Computed values

Task: estimate the HSEsol result for the (110) surface of MgZrPd2 [P4/mmm] (6.8 Å film).
Answer: theoretical electronic band gap 0.00 eV

Task: estimate the r2SCAN+SOC result for the (100) surface of Au2Ag [Pnma] (11.6 Å film).
Answer: theoretical electronic band gap 0.00 eV

Q: What does HSE06+D3 give for a nanosheet of monoclinic SSeSi [No. 14] (layer number N = 1)?
A: The theoretical electronic band gap is 4.00 eV.

Task: estimate the PBEsol+DMFT result for orthorhombic Fe5Sb4 [No. 44].
Answer: theoretical electronic band gap 0.00 eV

Q: What does hybrid DFT (HSE06) give for a (010)-cut slab of AsAuTe (thickness ≈ 8 Å, indices referred to the ordered cell)?
A: The theoretical electronic band gap is 0.00 eV.

Task: estimate the hybrid DFT (HSE06) result for monoclinic Ga3LaN6Y2 [No. 5].
Answer: theoretical electronic band gap 3.61 eV

Q: What does DFT (r2SCAN) give for a (010)-oriented orthorhombic B4ReU surface [No. 65] (4.6-Å-thick slab)?
A: The theoretical electronic band gap is 0.00 eV.

Task: estimate the hybrid DFT (HSE06) result for a (010)-oriented orthorhombic Ag2S2SeTe surface [No. 36] (4.2-Å-thick slab).
Answer: theoretical electronic band gap 2.00 eV

Q: What does DFT (r2SCAN) give for a (11-20)-oriented trigonal Al2CoCuNi surface [No. 156] (5.9-Å-thick slab)?
A: The theoretical electronic band gap is 0.00 eV.

Task: estimate the HSE06+D3(BJ) result for Zn2In4Se5S3 [Pm].
Answer: theoretical electronic band gap 0.83 eV

Q: What does hybrid DFT (HSE06) give for monoclinic Al3GaIn2N6 [No. 6]?
A: The theoretical electronic band gap is 2.41 eV.

Task: estimate the hybrid DFT (HSE06) result for a (001)-oriented orthorhombic Ge3Pd2 surface [No. 62] (12.6-Å-thick slab).
Answer: theoretical electronic band gap 0.00 eV